Computed values

| Formula | Space group | System | Theory | Remark | net magnetic moment of the simulation cell (spin only) [Bohr magnetons] | Maximum local spin moment [Bohr magnetons] |
|---|---|---|---|---|---|---|
| HInO2 | Pmn21 | neutral H vacancy, 32-atom cell | DFT-PBE | - | 1 | 0.492 |
| AsIn3P2 | Imm2, orthorhombic | Si_As defect, doped with 11.1% silicon | DFT-r2SCAN | doubtful | 0.253 | 0.036 |